Relaxed structures from a DFT study of a free-standing 2.14 nm thick (001) film of Ru2Al3 (I4/mmm); 15 atomic layers, both faces Al-terminated and cut 1.26 Å above the next Ru layer

They can include metastable forms, forms that only their symmetry keeps from distorting, and reference structures, such as a clean host or a free molecule. Many lattices were held, and may come from another functional.

A film (9 Al and 6 Ru atoms), relaxed in PBEsol:
15
Lattice="3.076 0 0 0 3.076 0 0 0 34.8" pbc="T T F"
Al 0 0 7.576
Ru 1.538 1.538 8.76
Al 0 0 10.301
Ru 1.538 1.538 11.782
Al 0 0 13.051
Al 1.538 1.538 14.636
Ru 0 0 15.898
Al 1.538 1.538 17.4
Ru 0 0 18.902
Al 1.538 1.538 20.164
Al 0 0 21.749
Ru 1.538 1.538 23.018
Al 0 0 24.499
Ru 1.538 1.538 26.04
Al 0 0 27.224

A film (9 Al and 6 Ru atoms), relaxed in r2SCAN:
15
Lattice="3.076 0 0 0 3.076 0 0 0 34.8" pbc="T T F"
Al 0 0 7.585
Ru 1.538 1.538 8.744
Al 0 0 10.302
Ru 1.538 1.538 11.788
Al 0 0 13.052
Al 1.538 1.538 14.632
Ru 0 0 15.891
Al 1.538 1.538 17.4
Ru 0 0 18.909
Al 1.538 1.538 20.168
Al 0 0 21.748
Ru 1.538 1.538 23.012
Al 0 0 24.498
Ru 1.538 1.538 26.056
Al 0 0 27.215
